Calculated properties

the reaction Al(acac)Cl* → Al(acac)* + Cl* on Al/Co-terminated CoAl(110), acac: acetylacetonate by harmonic transition-state theory on optB88-vdW//rev-vdW-DF2 (remark: the same calculation in rev-vdW-DF2 missed its lab check on barriers; the program warned about an electronic state) => log10 of the forward rate constant in s⁻¹ at 200 °C 9.9, log10 of the forward rate constant in s⁻¹ at 300 °C 10.9, log10 of the forward rate constant in s⁻¹ at 400 °C 11.5
the reaction Mo((CH3)3CN)2(N(CH3)2)2* → Mo((CH3)3CN)(N(CH3)2)2* + (CH3)3CN* on Mo(110) precovered with 4.6 H per nm², 1.75 nm² cell by harmonic transition-state theory on optB88-vdW//rev-vdW-DF2 (remark: the same calculation in rev-vdW-DF2 missed its lab check on clean surfaces' barriers; may be too fast, as any rise to the separated fragments isn't counted) => log10 of the forward rate constant in s⁻¹ at 200 °C 8.2, log10 of the forward rate constant in s⁻¹ at 300 °C 9.1, log10 of the forward rate constant in s⁻¹ at 400 °C 9.8, log10(sr) at 300 °C, with sr the reactive sticking coefficient without blocking by the layer 0.0
reaction NiH(tmeda)Cl* → Ni(tmeda)Cl* + H* on Al/Ni-terminated NiAl(110), tmeda: tetramethylethylenediamine by harmonic transition-state theory on rev-vdW-DF2 (remark: this method missed its lab check on barriers; further bonds break past the saddle) => log10 of the forward rate constant in s⁻¹ at 200 °C 8.5, log10 of the forward rate constant in s⁻¹ at 300 °C 9.4, log10 of the forward rate constant in s⁻¹ at 400 °C 10.0, log10 of the site-normalized backward rate constant in s⁻¹ at unit coverages, 300 °C 10.5
H transfer from NH3* to Me-amd* to form HMe-amd* and NH2* on Rh(111), HMe-amd: N,N'-dimethylacetamidine, Me-amd: N,N'-dimethylacetamidinate by harmonic transition-state theory on r2SCAN+rVV10//rev-vdW-DF2 (remark: the same calculation in rev-vdW-DF2 missed its lab check on barriers; the slab's lower magnetic state isn't used) => log10 of the site-normalized forward rate constant in s⁻¹ at unit coverages, 200 °C 4.5, log10 of the site-normalized forward rate constant in s⁻¹ at unit coverages, 300 °C 5.5, log10 of the site-normalized forward rate constant in s⁻¹ at unit coverages, 400 °C 6.2, log10 of the site-normalized backward rate constant in s⁻¹ at unit coverages, 300 °C 9.2
dissociation of adsorbed CH3CHCH2 into CH3CHCH* and H* on Si-terminated t-MoSi2(112) (tetragonal) by harmonic transition-state theory on rev-vdW-DF2 (remark: this method missed its lab check on barriers; the surface itself rearranges) => log10 of the forward rate constant in s⁻¹ at 200 °C 1.8, log10 of the forward rate constant in s⁻¹ at 300 °C 3.8, log10 of the forward rate constant in s⁻¹ at 400 °C 5.1, log10 of the site-normalized backward rate constant in s⁻¹ at unit coverages, 300 °C 2.1, log10 of the reactive sticking probability at 300 °C -3.6
reaction (EtCp)* → cyclo[C(CHCH3)CHCHCHCH]* + H* on Si-terminated IrSi(011) (axes b < a < c) by harmonic transition-state theory on r2SCAN+rVV10//rev-vdW-DF2 (remark: the same calculation in rev-vdW-DF2 missed its lab check on barriers) => log10 of the forward rate constant in s⁻¹ at 200 °C 10.6, log10 of the forward rate constant in s⁻¹ at 300 °C 10.9, log10 of the forward rate constant in s⁻¹ at 400 °C 11.2, log10 of the site-normalized backward rate constant in s⁻¹ at unit coverages, 300 °C 8.1
the reaction CH3N(C)CH3* → CH3N(C)CH2* + H* on Ru(0001) by harmonic transition-state theory on r2SCAN+rVV10//rev-vdW-DF2 (remark: the same calculation in rev-vdW-DF2 missed its lab check on barriers) => log10 of the forward rate constant in s⁻¹ at 200 °C 5.1, log10 of the forward rate constant in s⁻¹ at 300 °C 6.4, log10 of the forward rate constant in s⁻¹ at 400 °C 7.3, log10 of the site-normalized backward rate constant in s⁻¹ at unit coverages, 300 °C 5.4
ligand detachment step on Al3Ta(110) with Al termination (Ta(CH3C(CH2)CH3)Br4* → TaBr4* + CH3C(CH2)CH3*) by harmonic transition-state theory on r2SCAN+rVV10//rev-vdW-DF2 (remark: the same calculation in rev-vdW-DF2 missed its lab check on barriers) => log10 of the forward rate constant in s⁻¹ at 200 °C 6.6, log10 of the forward rate constant in s⁻¹ at 300 °C 7.7, log10 of the forward rate constant in s⁻¹ at 400 °C 8.5, log10 of the site-normalized backward rate constant in s⁻¹ at unit coverages, 300 °C -1.2
elementary step CF2O* + * → CFO* + F* on Co(0001) by harmonic transition-state theory on r2SCAN+rVV10//rev-vdW-DF2 (remark: the same calculation in rev-vdW-DF2 missed its lab check on barriers) => log10 of the forward rate constant in s⁻¹ at 200 °C 12.5, log10 of the forward rate constant in s⁻¹ at 300 °C 12.6, log10 of the forward rate constant in s⁻¹ at 400 °C 12.6, log10 of the site-normalized backward rate constant in s⁻¹ at unit coverages, 300 °C 0.4, log10 of the reactive sticking probability at 300 °C -0.1
the reaction Ir(EtCp)* → Ir(cyclo[C(CHCH3)CHCHCHCH])* + H* on Ir(211) by harmonic transition-state theory on RPBE//rev-vdW-DF2 => log10 of the forward rate constant in s⁻¹ at 200 °C 7.3, log10 of the forward rate constant in s⁻¹ at 300 °C 8.2, log10 of the forward rate constant in s⁻¹ at 400 °C 8.9, log10 of the site-normalized backward rate constant in s⁻¹ at unit coverages, 300 °C 1.4
dissociation of adsorbed HBr into adsorbed Br and H on Si-terminated Mo3Si(110) by harmonic transition-state theory on RPBE//rev-vdW-DF2 => log10 of the forward rate constant in s⁻¹ at 200 °C 12.0, log10 of the forward rate constant in s⁻¹ at 300 °C 12.0, log10 of the forward rate constant in s⁻¹ at 400 °C 12.0, log10 of the site-normalized backward rate constant in s⁻¹ at unit coverages, 300 °C 5.2, log10 of the reactive sticking probability at 300 °C -3.7
the reaction Nb(N(CH3)2)2* + H* → Nb(N(CH3)2)* + HN(CH3)2* on Si-terminated NbSi2(10-12) by harmonic transition-state theory on RPBE//rev-vdW-DF2 => log10 of the site-normalized forward rate constant in s⁻¹ at unit coverages, 200 °C 4.8, log10 of the site-normalized forward rate constant in s⁻¹ at unit coverages, 300 °C 6.6, log10 of the site-normalized forward rate constant in s⁻¹ at unit coverages, 400 °C 7.9, log10 of the site-normalized backward rate constant in s⁻¹ at unit coverages, 300 °C 5.3
reaction tmm* → CH2C(CH)CH2* + H* on Al-terminated θ-CuAl2(001), tmm: trimethylenemethane by harmonic transition-state theory on optB88-vdW//rev-vdW-DF2 (remark: the same calculation in rev-vdW-DF2 missed its lab check on barriers; the surface itself rearranges) => log10 of the forward rate constant in s⁻¹ at 200 °C -4.4, log10 of the forward rate constant in s⁻¹ at 300 °C -1.3, log10 of the forward rate constant in s⁻¹ at 400 °C 0.9, log10 of the site-normalized backward rate constant in s⁻¹ at unit coverages, 300 °C 3.2
the reaction Ta((CH3)3CN)(N(CH3)2)2(NH)* → Ta((CH3)3CN)(N(CH3)2)2N* + H* on N-terminated ε-TaN(10-11) by harmonic transition-state theory on RPBE//rev-vdW-DF2 => log10 of the forward rate constant in s⁻¹ at 200 °C -2.6, log10 of the forward rate constant in s⁻¹ at 300 °C -0.1, log10 of the forward rate constant in s⁻¹ at 400 °C 1.7, log10 of the site-normalized backward rate constant in s⁻¹ at unit coverages, 300 °C -9.1
dissociation of adsorbed SiHI into SiH* and I* on Si-terminated CoSi2(111) by harmonic transition-state theory on rev-vdW-DF2 (remark: this method missed its lab check on barriers) => log10 of the forward rate constant in s⁻¹ at 200 °C 9.2, log10 of the forward rate constant in s⁻¹ at 300 °C 9.8, log10 of the forward rate constant in s⁻¹ at 400 °C 10.3, log10 of the site-normalized backward rate constant in s⁻¹ at unit coverages, 300 °C 7.0
reaction Ti(N(CH3)2)2(HCl)(NH2)* → Ti(N(CH3)2)2(NH2)* + HCl* on N/Ti-terminated TiN(100) by harmonic transition-state theory on r2SCAN+rVV10//rev-vdW-DF2 (remark: the same calculation in rev-vdW-DF2 missed its lab check on barriers; only an estimate, as no saddle converged; a reactant or product has no intact minimum; further bonds break past the saddle) => log10 of the forward rate constant in s⁻¹ at 200 °C 10.3, log10 of the forward rate constant in s⁻¹ at 300 °C 10.9, log10 of the forward rate constant in s⁻¹ at 400 °C 11.3
the reaction SiBr3CH3* → SiBr2CH3* + Br* on Si-terminated C49-TiSi2(021) (axes a < c < b) by harmonic transition-state theory on optB88-vdW//rev-vdW-DF2 (remark: the same calculation in rev-vdW-DF2 missed its lab check on barriers) => log10 of the forward rate constant in s⁻¹ at 200 °C 7.1, log10 of the forward rate constant in s⁻¹ at 300 °C 8.1, log10 of the forward rate constant in s⁻¹ at 400 °C 8.7, log10 of the site-normalized backward rate constant in s⁻¹ at unit coverages, 300 °C -2.3, log10 of the reactive sticking probability at 300 °C -4.3
surface reaction Al(C2H5)Cl_ads → Al(C2H5)_ads + Cl_ads on Al3Sc(111), Al/Sc termination by harmonic transition-state theory on r2SCAN+rVV10//rev-vdW-DF2 (remark: the same calculation in rev-vdW-DF2 missed its lab check on barriers) => log10 of the forward rate constant in s⁻¹ at 200 °C 10.5, log10 of the forward rate constant in s⁻¹ at 300 °C 10.9, log10 of the forward rate constant in s⁻¹ at 400 °C 11.2, log10 of the site-normalized backward rate constant in s⁻¹ at unit coverages, 300 °C 10.8